First-principles data

compound & space group & functional & result \\
\hline
orthorhombic intermetallic CaIrSn2 & Cmcm & r²SCAN & absorption length at 30.4 nm (TDDFT) 15.5 nm; absorption length at 58.4 nm (TDDFT) 30.5 nm; reflectivity at 30.4 nm (TDDFT) 0.94 %; reflectivity at 58.4 nm (TDDFT) 1.1 % \\
orthorhombic PuRuB4 (plutonium ruthenium boride) & Cmmm & r²SCAN & absorption length at 30.4 nm (TDDFT) 19.6 nm; absorption length at 58.4 nm (TDDFT) 8.2 nm; reflectivity at 30.4 nm (TDDFT) 1.9 %; reflectivity at 58.4 nm (TDDFT) 16.5 % \\
cubic ordered Sn0.25Si0.75 & Pm-3m & r²SCAN & absorption length at 30.4 nm (TDDFT) 64.2 nm; absorption length at 58.4 nm (TDDFT) 215.2 nm; reflectivity at 30.4 nm (TDDFT) 0.14 %; reflectivity at 58.4 nm (TDDFT) 3.3 % \\
monoclinic intermetallic BaRhSn & P21/c & r²SCAN & absorption length at 30.4 nm (TDDFT) 24.5 nm; absorption length at 58.4 nm (TDDFT) 9.1 nm; reflectivity at 30.4 nm (TDDFT) 0.44 %; reflectivity at 58.4 nm (TDDFT) 6.5 % \\
monoclinic Gd2Si2O7 & P21/c & r²SCAN & absorption length at 30.4 nm (TDDFT) 14.1 nm; absorption length at 58.4 nm (TDDFT) 6.9 nm; reflectivity at 30.4 nm (TDDFT) 2.14 %; reflectivity at 58.4 nm (TDDFT) 11.3 % \\
orthorhombic RhSi (rhodium silicide) & Pnma & r²SCAN & absorption length at 30.4 nm (TDDFT) 18.5 nm; absorption length at 58.4 nm (TDDFT) 8.9 nm; reflectivity at 30.4 nm (TDDFT) 0.85 %; reflectivity at 58.4 nm (TDDFT) 23.0 % \\
orthorhombic Cu2FeGeSe4 & Pmn21 & r²SCAN & absorption length at 30.4 nm (TDDFT) 55.4 nm; absorption length at 58.4 nm (TDDFT) 19.7 nm; reflectivity at 30.4 nm (TDDFT) 0.21 %; reflectivity at 58.4 nm (TDDFT) 5.9 % \\
MnIrBr6 & C2/m & r²SCAN & absorption length at 30.4 nm (TDDFT) 67.7 nm; absorption length at 58.4 nm (TDDFT) 12.2 nm; reflectivity at 30.4 nm (TDDFT) 0.38 %; reflectivity at 58.4 nm (TDDFT) 8 % \\
Bi6IO12 & R-3 & r²SCAN & absorption length at 30.4 nm (TDDFT) 17.6 nm; absorption length at 58.4 nm (TDDFT) 13.5 nm; reflectivity at 30.4 nm (TDDFT) 0.49 %; reflectivity at 58.4 nm (TDDFT) 6.5 %; α⁻¹(30.4 nm)/α⁻¹(58.4 nm) 1.31 \\
tetragonal intermetallic Fe4Ir & I4/m & r²SCAN & absorption length at 30.4 nm (TDDFT) 15.8 nm; absorption length at 58.4 nm (TDDFT) 6.2 nm; reflectivity at 30.4 nm (TDDFT) 1.23 %; reflectivity at 58.4 nm (TDDFT) 16.8 % \\
MnP-type RuP & - & r²SCAN & absorption length at 30.4 nm (TDDFT) 23.4 nm; absorption length at 58.4 nm (TDDFT) 6.9 nm; reflectivity at 30.4 nm (TDDFT) 0.87 %; reflectivity at 58.4 nm (TDDFT) 34.2 % \\
Fe2TiSi & Fm-3m & r²SCAN & absorption length at 30.4 nm (TDDFT) 9.1 nm; absorption length at 58.4 nm (TDDFT) 8.9 nm; reflectivity at 30.4 nm (TDDFT) 2.15 %; reflectivity at 58.4 nm (TDDFT) 21.5 % \\
orthorhombic BaFeF4 (barium iron fluoride) & Cmc21 & r²SCAN & absorption length at 30.4 nm (TDDFT) 17.1 nm; absorption length at 58.4 nm (TDDFT) 6.8 nm; reflectivity at 30.4 nm (TDDFT) 0.95 %; reflectivity at 58.4 nm (TDDFT) 9.7 % \\
triclinic RuSi4P4 & P1 & r²SCAN & absorption length at 30.4 nm (TDDFT) 93.0 nm; absorption length at 58.4 nm (TDDFT) 24.8 nm; reflectivity at 30.4 nm (TDDFT) 0.32 %; reflectivity at 58.4 nm (TDDFT) 15.7 %; α⁻¹(30.4 nm)/α⁻¹(58.4 nm) 3.7 \\
cubic CaV4Se8 (calcium vanadium selenide) & F-43m & r²SCAN & absorption length at 30.4 nm (TDDFT) 66.6 nm; absorption length at 58.4 nm (TDDFT) 18.1 nm; reflectivity at 30.4 nm (TDDFT) 0.15 %; reflectivity at 58.4 nm (TDDFT) 7.9 % \\
Zr2GeSi3 & C2221 & r²SCAN & absorption length at 30.4 nm (TDDFT) 16.3 nm; absorption length at 58.4 nm (TDDFT) 82.1 nm; reflectivity at 30.4 nm (TDDFT) 1.13 %; reflectivity at 58.4 nm (TDDFT) 7.3 % \\